Computed values

Within HSE06 on r²SCAN geometries, a Ga atom (bonded to 4 O at 1.82 to 1.88 Å) in low-density non-crystalline InGaZnO4 (mass density 5.53 g/cm³) (pristine, quenched model 6) (remark: such values missed their lab check; a learned potential made the glass) is found to have a ⁷¹Ga NMR quadrupolar coupling parameter C_Q of -16.0 MHz.